First-principles data

When MoOCl4 adsorbed on hydroxylated α-quartz SiO2(0001) with 9.7 geminal OH groups per nm² (molecular adsorption, coverage 0.70 nm⁻²) is calculated with r²SCAN+rVV10 (remark: this method missed its lab check), the binding energy to the surface (negative if bound) is -0.80 eV.
We ran HSE06-D3//r²SCAN+rVV10 on MeOH adsorbed on amorphous Al2O3 with 7.2 OH per nm² (molecular adsorption, coverage 0.90 nm⁻²) (remark: not checked against measurements; one small patch, and a learned potential made the glass; the surface is metastable, as it has a lower form) and found that its binding energy to the surface (negative if bound) is -1.01 eV.
When SiCl4 adsorbate on NH2/NH-terminated β-Si3N4(10-10) (4.5 NH2 nm⁻², 4.5 NH nm⁻²) (molecular adsorption, coverage 0.76 nm⁻²) is calculated with RPA@PBEsol//r²SCAN+rVV10 (remark: not checked against measurements), the binding energy to the surface (negative if bound) is -0.62 eV.
We ran r²SCAN+rVV10 on Pt(MeCp)Me3 adsorbed on Ru(0001), with a quarter layer of O in hcp hollows (2×2) (coverage 0.99 per nm², intact) (remark: not checked against measurements; partly dissociated, with a bond stretched by over 18%) and found that its binding energy to the surface (negative if bound) is -1.44 eV.
When N2H4 adsorbed on Si(111)-(1×1)-H with monolayer H termination of the top Si atoms (molecular adsorption, coverage 0.87 nm⁻²) is calculated with RPBE-D3//r²SCAN+rVV10 (remark: not checked against measurements), the binding energy to the surface (negative if bound) is -0.20 eV.
We ran rev-vdW-DF2//r²SCAN+rVV10 on CoCp(CO)2 adsorbed on chlorinated monoclinic HfO2(-111), with 2.3 terminal Cl and 6.9 bridging Cl per nm² (molecular adsorption, coverage 0.76 nm⁻²) (remark: not checked against measurements) and found that its binding energy to the surface (negative if bound) is -0.48 eV.
When Al(CH3)2Cl adsorbed on Mo(321) is calculated with rev-vdW-DF2 (remark: this method missed its lab check; some starts fell apart, so it may be short-lived), the ΔE_ads (negative for stable adsorption) is -2.74 eV and the reaction energy to form it from solid aluminum and gaseous CH4, HCl and H2 is -2.60 eV.